PBEsol, Reuss's bound at 300 K gives ReB6 (P-6m2, No. 187) a Reuss bulk modulus at 300 K by PBEsol of 265 GPa.

DFT (PBEsol) gives CdPdY2 (Fm-3m, No. 225) a volume of 22.8 Å³/atom.

phonons alone in r2SCAN, at 300 K predicts that Zr3CN2 (P-3m1, No. 164) has a mean free path of electrons at 300 K in r2SCAN of 6.0 nm.

DFT (PBE) predicts that Bi3HgRh2 (Fmm2, No. 42) has a net moment of 0.00 μB/atom.

r2SCAN+rVV10 gives Sn2Bi2Se5 (C2/m, No. 12) an energy of formation of -0.42 eV/atom.

r2SCANh predicts that AgMoO2(AsO4) (P212121) has a theoretical least direct gap of 2.77 eV and a density of 5.00 g/cm³.

r2SCAN meta-GGA predicts that BaTaNbO6 (Pc) has a largest coupling of a longitudinal thickness vibration of 15.2 %, a largest longitudinal piezoelectric strain coefficient of 30.2 pC/N, a largest longitudinal piezoelectric stress coefficient of 5.47 C/m², a largest transverse coefficient e31,f of a clamped film of 2.86 C/m², a largest longitudinal piezoelectric voltage coefficient of 37.8 mV m/N and a largest harvesting figure e31,f²/ε of 15.1 GPa.

r2SCAN+rVV10 predicts that ordered TlI1.5Br0.5 (Cmcm, No. 63) has an energy of formation of -0.51 eV/atom.

r2SCAN meta-GGA gives KB3N3F (P-6, No. 174) a density of 2.11 g/cm³, an energy above competing phases of 66 meV/atom and a cohesive energy of 6.03 eV/atom.

r2SCAN meta-GGA predicts that SmLiSe2 (P3m1, No. 156) has a volume of 26.6 Å³/atom.

r2SCAN with independent particles and HSE06's gap, at long wavelengths gives Ba2OTe (P4/nmm) a long-wave birefringence by independent particles of 0.053 and a long-wave refractive index by independent particles of 2.19.

HSE06 hybrid DFT predicts that SrGeSe2 (P21/c) has a theoretical least direct gap of 2.01 eV.